Simulation summary

V3NbNi4 (#139)
functional: PBEsol
remark: without LO-TO splitting
highest-frequency Γ mode without LO–TO splitting: 331 cm^-1

Fe2LaP2 (#139), under 6 GPa pressure
functional: r²SCAN
remark: without LO-TO splitting
highest-frequency Γ mode without LO–TO splitting: 447 cm^-1

TaMoSe4 (#187)
functional: HSE06+D3(BJ)
remark: without LO-TO splitting
highest-frequency Γ mode without LO–TO splitting: 365 cm^-1

Ga2Cu2Se3Te (#5), applied [100]–[010] shear of +2.4%
functional: r²SCAN
remark: without LO-TO splitting
highest-frequency Γ mode without LO–TO splitting: 240 cm^-1

SnAlCuS4 (#82), same cell size and shape as CuAlSnSe4
functional: r²SCAN
remark: without LO-TO splitting
highest-frequency Γ mode without LO–TO splitting: 375 cm^-1

Zn6Au2CuNb3 (#65), uniaxial strain ∥ [010]: -3.6%, transverse dimensions constant
functional: CHGNet 0.3.0 (machine-learned potential)
remark: without LO-TO splitting
highest-frequency Γ mode without LO–TO splitting: 205 cm^-1

PtRb2Se2 (#71), ε_biax = +3.6% in the (100) plane
functional: B3LYP
remark: without LO-TO splitting
highest-frequency Γ mode without LO–TO splitting: 200 cm^-1

AgZr2Hf (#123)
functional: PBEsol
remark: without LO-TO splitting
highest-frequency Γ mode without LO–TO splitting: 181 cm^-1

Cd3ZnSe2Te2 (Amm2)
functional: r²SCAN
remark: without LO-TO splitting
highest-frequency Γ mode without LO–TO splitting: 178 cm^-1

TiHfN2S (#107), ε_biax = +0.5% in the (001) plane
functional: r²SCAN
remark: without LO-TO splitting
highest-frequency Γ mode without LO–TO splitting: 668 cm^-1

Ir2WTiY (#119)
functional: PET-OMat-S (machine-learned potential)
remark: without LO-TO splitting
highest-frequency Γ mode without LO–TO splitting: 276 cm^-1

PtTe2 (Pa-3)
functional: PBEsol
remark: without LO-TO splitting
highest-frequency Γ mode without LO–TO splitting: 160 cm^-1